Calculated properties

| crystal | space group | functional | volume [Å3/atom] |
|---|---|---|---|
| Ca3Zn2Al9 | Immm | r²SCAN | 19.7 |
| Co8N | Fm-3m | r²SCAN | 10.2 |